First-principles data

Q: What does PBE give for the (10-10) surface of Ta2NbC3 in P-3m1 (8.2 Å film)?
A: The surface energy γ is 3.23 J/m^2.

Q: What does revPBE+D3(BJ) give for Cu on the Zn site (site 5 of 5) in monoclinic magnesium zinc oxide (MgZn5O6) in Cm (1 out of 15) (remark: doubtful: it includes the strain energy of another functional's geometry)?
A: The energy of substitution is 3.02 eV.

Task: estimate the PET-MAD-S 1.6 (machine-learned potential) result for a (11-20)-oriented surface of trigonal titanium tungsten carbide (TiWC) in P3m1 (7.5-Å-thick slab).
Answer: surface energy γ 3.73 J/m^2

Q: What does PBEsol give for a (100)-oriented surface of orthorhombic hafnium oxide (HfO2) in Pca21 (7.8-Å-thick slab)?
A: The average distance from each atom to its closest neighbor is 1.986 Å, the vertical distance between the film's topmost and bottommost nuclei is 7.285 Å and the shortest interatomic distance is 1.955 Å.

Q: What does LDA give for a nanosheet of ordered HfSe1.25S0.75?
A: The valence band maximum below the vacuum level is 5.81 eV.

Task: estimate the r2SCAN result for a (110)-oriented surface of orthorhombic Mn-Co-Pd compound MnCoPd2 in Pmmm (4.4-Å-thick slab).
Answer: net magnetic moment μ 1.77 μB/atom

Task: estimate the r2SCAN result for hedenbergite (CaFeSi2O6).
Answer: largest local magnetic moment (spin contribution) 3.662 Bohr magnetons

Task: estimate the r2SCAN+rVV10 result for neutral Zn on the Mg site in trigonal magnesium cadmium zinc oxide (MgCdZnO3) in P3m1 (24 atoms per supercell, pure elements as reference) (remark: doubtful: it includes the strain energy of another functional's geometry).
Answer: formation enthalpy 2.86 eV

Task: estimate the rev-vdW-DF2 result for neutral Ge on the Sn site in monoclinic ordered Sn0.25Ge0.75S in Pm (supercell size: 32 atoms).
Answer: average outward relaxation of the first-neighbor shell around the defect -0.086 Å and maximum displacement of a host atom from its unrelaxed position 0.111 Å

Q: What does LDA give for orthorhombic palladium platinum germanide (PdPtGe2) in Pmc21?
A: The near-Fermi-level density of states (DOS, window half-width ≈ 0.4 eV) is 0.278 states/eV per atom.

Task: estimate the PBEsol result for the neutral Zn vacancy in hexagonal ZnTiO3 (40 atoms per supercell, pure elements as reference).
Answer: formation enthalpy 5.76 eV

Q: What does HSE06@PBE give for a (010)-oriented surface of monoclinic calcium magnesium carbide (CaMgC4) in Cm (5.5-Å-thick slab)?
A: The electron affinity (EA) is 2.94 eV.

Task: estimate the PET-MAD-S 1.6 (machine-learned potential) result for neutral Ga on the Ti site (site 1 of 2) in hexagonal Ti-Ga-Pb compound Ti6GaPb in P-6m2 (24 atoms per supercell, pure elements as reference).
Answer: formation enthalpy -0.04 eV

Task: estimate the LDA result for tetragonal cadmium iron oxide (CdFe2O4) in I41/amd.
Answer: theoretical HOMO-LUMO energy gap ΔE_HL 0.000 eV

Q: What does PBE give for the (10-10) surface of TaNbC2 in R-3m (3.7 Å film)?
A: The electron work function is 3.68 eV.

Q: What does PET-OMAD-S (machine-learned potential) give for a (010)-oriented surface of orthorhombic iridium platinum silicide (IrPtSi2) in Pmc21 (12.2-Å-thick slab)?
A: The surface energy γ is 2.35 J/m^2.

Q: What does r2SCAN give for the neutral N vacancy (next to 2 Nb and 4 V) in orthorhombic niobium vanadium nitride (NbVN2) in Pmm2 (supercell size: 32 atoms)?
A: The near-Fermi-level density of states (DOS, window half-width ≈ 0.4 eV) is 0.229 states/eV per atom, the near-E_F spin polarization is 19.08 %, the M_tot per cell is 1.047 Bohr magnetons and the largest local magnetic moment (spin contribution) is 0.338 Bohr magnetons.

Task: estimate the PBE result for TaNbC in P3m1.
Answer: mean atomic volume 14.0 Å³ per atom

Q: What does PBE give for monoclinic ordered CrMo0.5W0.5N2 in P2/m?
A: The mean atomic volume is 9.2 Å³ per atom.

Task: estimate the r2SCAN result for hexagonal strontium chromium nitride (Sr3CrN3) in P63/m.
Answer: near-Fermi-level density of states (DOS, window half-width ≈ 0.4 eV) 0.235 states/eV per atom

Q: What does PET-OMAD-S+D3(BJ) (machine-learned potential) give for a nanosheet of orthorhombic Hg2GeO4 in Fddd (1L nanosheet) (remark: doubtful: it relaxed to a cell whose proportions differ from the given one's by over 8%)?
A: The cleavage energy is 1.13 J/m^2.

Q: What does PBEsol give for HfTiNbVO8 in Cm?
A: The mean atomic volume is 12.3 Å³ per atom.

Q: What does MACE-MPA-0+D3(BJ) (machine-learned potential) give for a nanosheet of monoclinic ordered W0.5Mo0.5Se1.75Te0.25 in Pm (1L nanosheet)?
A: The E_form is -0.49 eV per atom.

Q: What does PW91 give for trigonal Si3As4 in P31c (remark: doubtful: it includes the strain energy of another functional's geometry)?
A: The E_form is 0.11 eV per atom.